Compound & Symmetry & System & Theory & Result \\
\hline
HgSnBi2 & P4/mmm & - & PBEsol & volume 27.5 Å³/atom \\
tetragonal Al$_5$Co$_4$Mn & P4/mmm, No. 123 & - & PBEsol & total magnetic moment per atom 0.17 Bohr magnetons per atom \\
tetragonal NbNiRu$_2$ & P4/mmm, No. 123 & - & LDA & electronic DOS in a window of about ±0.2 eV centered on the Fermi energy 0.856 states/eV per atom; mean Fermi velocity ⟨v$_F$⟩ 4.222 10⁵ m/s \\
tetragonal LaNaO$_6$Ti$_2$ & P4/mmm, No. 123 & - & r²SCAN & ΔH$_f$ -3.38 eV/atom \\
monoclinic AlSbSe & P2$_1$/m, No. 11 & - & LDA & orientationally averaged effective hole mass (harmonic average) 0.574 m_e \\
PdCu4 & Immm & - & PBEsol & electronic DOS in a window of about ±0.2 eV centered on the Fermi energy 0.324 states/eV per atom; G$_{VRH}$ 53.87 GPa; aggregate Young's modulus Y (VRH) 146.6 GPa; Hill-averaged Poisson ratio 0.361; aggregate compressional wave velocity V$_P$ 4.982 km/s; transverse sound velocity v$_t$ of the polycrystalline aggregate 2.327 km/s \\
rhombohedral Al$_2$As$_5$BGa$_2$ & R3m, No. 160 & -3.6% [0001] uniaxial strain & r²SCAN & volume 20.6 Å³/atom \\
rhombohedral AlBiCd$_2$O$_6$ & R3, No. 146 & in the unit cell of Cd$_2$GaBiO$_6$ & HSE06 & theoretical band gap 1.66 eV \\